Calculated properties

Formula & System & Theory & Remark & Result \\
\hline
SnO$_2$(110) (rutile), hydroxylated, with 4.7 terminal OH/nm² and 4.7 bridging OH/nm² & adsorbed product of the step O-H* + WF6 → O-WF5* + HF, surface coverage 0.78 nm⁻² & r²SCAN on r²SCAN+rVV10 geometries & the product may have lower forms & change in vacuum level on adsorption (after minus before) 0.80 eV \\
amorphous In-Ga-O with In:Ga = 1:2 & O atom (neighbours Ga at 1.92 Å (which has 4 O), In at 2.05 Å (5 O), In at 2.14 Å (6 O)), quenched sample no. 2, free of defects, convolved with a 1 eV broadening function, energies calibrated on the observed peak of ZnO & LAK with a full core hole on r²SCAN geometries & not checked against measurements; a learned potential made the glass & oxygen K-edge photoabsorption cross section at peak 1 of 3 0.85 Mb; oxygen K-edge photoabsorption cross section at peak 2 of 3 0.78 Mb; O K-edge XAS peak height (absolute cross section, 3rd of 3 peaks) 0.47 Mb \\
breaking of the Si-N bond in a cluster model of SiCN, SiF$_3$-N(CH$_3$)SiH$_3$, on reaction with OH⁻ in the aqueous phase & 3 additional explicit water molecules, 1 M etchant, associative mechanism & LC-ωPBE-D3(BJ)/SMD//B3LYP-D4 & this method missed its lab check; the change with temperature is unreliable; ωB97M-V's Si-N barriers are far below those from measured etch rates & log10 of the Eyring rate constant per bond (s⁻¹) at 80 °C and 1 M etchant 5.1 \\
c-silicon & Ga–Cr complex ($\mathrm{Ga_{Si}}$–$\mathrm{Cr_{i}}$), N↑ − N↓ equivalent to 4 μB at q = +1 and 5 μB at q = 0 & DFT (r2SCAN) & this method missed its lab check & (+/0) thermodynamic transition level above the valence band edge 0.11 eV; (+/0) thermodynamic transition level below the conduction band edge 0.66 eV \\